Calculated properties

gaseous GeCl(OEt), name: chloro(ethoxo)germanium
functional: binary-encounter-Bethe (BEB) theory on Hartree-Fock orbitals with an ωB97M-V threshold
remark: not checked against measurements
peak total electron-impact ionization cross section: 12.9 Å²
electron energy at the peak of the ionization cross section: 74 eV

gaseous ScO(OH), name: hydroxooxoscandium
functional: binary-encounter-Bethe (BEB) theory on Hartree-Fock orbitals with an ωB97M-V threshold
remark: not checked against measurements; Hartree-Fock's electronic state may differ from DFT's
peak total electron-impact ionization cross section: 7.76 Å²
electron energy at the peak of the ionization cross section: 84 eV

gaseous InH2(SiMe3), name: dihydrido(trimethylsilyl)indium
functional: binary-encounter-Bethe (BEB) theory on Hartree-Fock orbitals with an ωB97M-V threshold
remark: not checked against measurements
peak total electron-impact ionization cross section: 17.0 Å²
electron energy at the peak of the ionization cross section: 70 eV

gaseous Pd(O2CH)2, name: bis(formato)palladium
functional: binary-encounter-Bethe (BEB) theory on Hartree-Fock orbitals with an ωB97M-V threshold
remark: not checked against measurements; Hartree-Fock's electronic state may differ from DFT's
peak total electron-impact ionization cross section: 13.2 Å²
electron energy at the peak of the ionization cross section: 98 eV

gaseous PCl2(SH), name: dichloro(sulfanyl)phosphine
functional: binary-encounter-Bethe (BEB) theory on Hartree-Fock orbitals with an ωB97M-V threshold
remark: not checked against measurements
peak total electron-impact ionization cross section: 13.0 Å²
electron energy at the peak of the ionization cross section: 67 eV

gaseous La(OH)2, name: dihydroxolanthanum
functional: binary-encounter-Bethe (BEB) theory on Hartree-Fock orbitals with an ωB97M-V threshold
remark: not checked against measurements; Hartree-Fock's electronic state may differ from DFT's
peak total electron-impact ionization cross section: 9.82 Å²
electron energy at the peak of the ionization cross section: 66 eV

gaseous SiCl(NH2)2, name: diamidochlorosilicon
functional: binary-encounter-Bethe (BEB) theory on Hartree-Fock orbitals with an ωB97M-V threshold
remark: not checked against measurements
peak total electron-impact ionization cross section: 11.2 Å²
electron energy at the peak of the ionization cross section: 72 eV

gaseous Ru(C6H6)(C4H6), name: (benzene)(butadiene)ruthenium
functional: binary-encounter-Bethe (BEB) theory on Hartree-Fock orbitals with an ωB97M-V threshold
remark: not checked against measurements; Hartree-Fock's electronic state may differ from DFT's
peak total electron-impact ionization cross section: 28.5 Å²
electron energy at the peak of the ionization cross section: 74 eV

gaseous GaMe2(nBu), name: butyldimethylgallium
functional: binary-encounter-Bethe (BEB) theory on Hartree-Fock orbitals with an ωB97M-V threshold
remark: not checked against measurements
peak total electron-impact ionization cross section: 19.7 Å²
electron energy at the peak of the ionization cross section: 74 eV

gaseous GeCpMe3, name: (cyclopentadienyl)trimethylgermane
functional: binary-encounter-Bethe (BEB) theory on Hartree-Fock orbitals with an ωB97M-V threshold
remark: not checked against measurements
peak total electron-impact ionization cross section: 23.2 Å²
electron energy at the peak of the ionization cross section: 72 eV

gaseous SiH2(iPr), name: dihydrido(isopropyl)silicon
functional: binary-encounter-Bethe (BEB) theory on Hartree-Fock orbitals with an ωB97M-V threshold
remark: not checked against measurements
peak total electron-impact ionization cross section: 12.3 Å²
electron energy at the peak of the ionization cross section: 68 eV

gaseous W(NtBu)2, name: bis(tert-butylimido)tungsten
functional: binary-encounter-Bethe (BEB) theory on Hartree-Fock orbitals with an ωB97M-V threshold
remark: not checked against measurements; Hartree-Fock's electronic state may differ from DFT's; spin-contaminated
peak total electron-impact ionization cross section: 30.4 Å²
electron energy at the peak of the ionization cross section: 74 eV

gaseous GeOI2, name: diiodooxogermanium
functional: binary-encounter-Bethe (BEB) theory on Hartree-Fock orbitals with an ωB97M-V threshold
remark: not checked against measurements
peak total electron-impact ionization cross section: 13.6 Å²
electron energy at the peak of the ionization cross section: 63 eV

gaseous MoCp(CO)3, name: tricarbonyl(cyclopentadienyl)molybdenum
functional: binary-encounter-Bethe (BEB) theory on Hartree-Fock orbitals with an ωB97M-V threshold
remark: not checked against measurements; its ionization threshold is unsure; Hartree-Fock's electronic state may differ from DFT's
peak total electron-impact ionization cross section: 22.8 Å²
electron energy at the peak of the ionization cross section: 82 eV

gaseous Mo(NtBu)(NH2), name: amido(tert-butylimido)molybdenum
functional: binary-encounter-Bethe (BEB) theory on Hartree-Fock orbitals with an ωB97M-V threshold
remark: not checked against measurements; Hartree-Fock's electronic state may differ from DFT's
peak total electron-impact ionization cross section: 20.1 Å²
electron energy at the peak of the ionization cross section: 75 eV

gaseous Ru(iPrCp), name: (isopropylcyclopentadienyl)ruthenium
functional: binary-encounter-Bethe (BEB) theory on Hartree-Fock orbitals with an ωB97M-V threshold
remark: not checked against measurements; Hartree-Fock's electronic state may differ from DFT's
peak total electron-impact ionization cross section: 25.7 Å²
electron energy at the peak of the ionization cross section: 72 eV

gaseous SbH2(OEt), name: ethoxodihydridoantimony
functional: binary-encounter-Bethe (BEB) theory on Hartree-Fock orbitals with an ωB97M-V threshold
remark: not checked against measurements
peak total electron-impact ionization cross section: 11.8 Å²
electron energy at the peak of the ionization cross section: 72 eV

gaseous Ru(CO)(N2), name: carbonyl(dinitrogen)ruthenium
functional: binary-encounter-Bethe (BEB) theory on Hartree-Fock orbitals with an ωB97M-V threshold
remark: not checked against measurements; Hartree-Fock's electronic state may differ from DFT's
peak total electron-impact ionization cross section: 11.6 Å²
electron energy at the peak of the ionization cross section: 83 eV

gaseous NClBr2, name: dibromochloroamine
functional: binary-encounter-Bethe (BEB) theory on Hartree-Fock orbitals with an ωB97M-V threshold
remark: not checked against measurements
peak total electron-impact ionization cross section: 12.3 Å²
electron energy at the peak of the ionization cross section: 69 eV

gaseous Ni(C2H4), name: (ethylene)nickel
functional: binary-encounter-Bethe (BEB) theory on Hartree-Fock orbitals with an ωB97M-V threshold
remark: not checked against measurements; its ionization threshold is unsure; Hartree-Fock's electronic state may differ from DFT's
peak total electron-impact ionization cross section: 9.00 Å²
electron energy at the peak of the ionization cross section: 94 eV

gaseous BOCl, name: chlorooxoboron
functional: binary-encounter-Bethe (BEB) theory on Hartree-Fock orbitals with an ωB97M-V threshold
remark: not checked against measurements
peak total electron-impact ionization cross section: 5.58 Å²
electron energy at the peak of the ionization cross section: 84 eV

gaseous ReCl5, name: rhenium pentachloride
functional: binary-encounter-Bethe (BEB) theory on Hartree-Fock orbitals with an ωB97M-V threshold
remark: not checked against measurements; its ionization threshold is unsure; Hartree-Fock's electronic state may differ from DFT's
peak total electron-impact ionization cross section: 18.8 Å²
electron energy at the peak of the ionization cross section: 74 eV

gaseous Te(iPr)F, name: fluoro(isopropyl)tellurium
functional: binary-encounter-Bethe (BEB) theory on Hartree-Fock orbitals with an ωB97M-V threshold
remark: not checked against measurements
peak total electron-impact ionization cross section: 13.3 Å²
electron energy at the peak of the ionization cross section: 73 eV

gaseous InMe2(OH), name: hydroxodimethylindium
functional: binary-encounter-Bethe (BEB) theory on Hartree-Fock orbitals with an ωB97M-V threshold
remark: not checked against measurements
peak total electron-impact ionization cross section: 11.6 Å²
electron energy at the peak of the ionization cross section: 81 eV

gaseous SnEt2Cl2, name: dichlorodiethyltin
functional: binary-encounter-Bethe (BEB) theory on Hartree-Fock orbitals with an ωB97M-V threshold
remark: not checked against measurements
peak total electron-impact ionization cross section: 20.5 Å²
electron energy at the peak of the ionization cross section: 70 eV

gaseous ReI3, name: rhenium triiodide
functional: binary-encounter-Bethe (BEB) theory on Hartree-Fock orbitals with an ωB97M-V threshold
remark: not checked against measurements; Hartree-Fock's electronic state may differ from DFT's
peak total electron-impact ionization cross section: 19.6 Å²
electron energy at the peak of the ionization cross section: 56 eV

gaseous TeF4, name: tellurium tetrafluoride
functional: binary-encounter-Bethe (BEB) theory on Hartree-Fock orbitals with an ωB97M-V threshold
remark: not checked against measurements
peak total electron-impact ionization cross section: 6.96 Å²
electron energy at the peak of the ionization cross section: 115 eV

gaseous YCl, name: yttrium monochloride
functional: binary-encounter-Bethe (BEB) theory on Hartree-Fock orbitals with an ωB97M-V threshold
remark: not checked against measurements; Hartree-Fock's electronic state may differ from DFT's
peak total electron-impact ionization cross section: 9.21 Å²
electron energy at the peak of the ionization cross section: 51 eV

gaseous MoCl4(OEt), name: tetrachloro(ethoxo)molybdenum
functional: binary-encounter-Bethe (BEB) theory on Hartree-Fock orbitals with an ωB97M-V threshold
remark: not checked against measurements; its ionization threshold is unsure; Hartree-Fock's electronic state may differ from DFT's
peak total electron-impact ionization cross section: 22.0 Å²
electron energy at the peak of the ionization cross section: 76 eV

gaseous ScEtCl2, name: dichloro(ethyl)scandium
functional: binary-encounter-Bethe (BEB) theory on Hartree-Fock orbitals with an ωB97M-V threshold
remark: not checked against measurements; Hartree-Fock's electronic state may differ from DFT's
peak total electron-impact ionization cross section: 14.9 Å²
electron energy at the peak of the ionization cross section: 72 eV

gaseous TiCp(NMe2)3, name: (cyclopentadienyl)tris(dimethylamido)titanium
functional: binary-encounter-Bethe (BEB) theory on Hartree-Fock orbitals with an ωB97M-V threshold
remark: not checked against measurements; Hartree-Fock's electronic state may differ from DFT's
peak total electron-impact ionization cross section: 37.7 Å²
electron energy at the peak of the ionization cross section: 76 eV

gaseous TaCl4(O2CH), name: tetrachloro(formato)tantalum
functional: binary-encounter-Bethe (BEB) theory on Hartree-Fock orbitals with an ωB97M-V threshold
remark: not checked against measurements; Hartree-Fock's electronic state may differ from DFT's
peak total electron-impact ionization cross section: 18.9 Å²
electron energy at the peak of the ionization cross section: 80 eV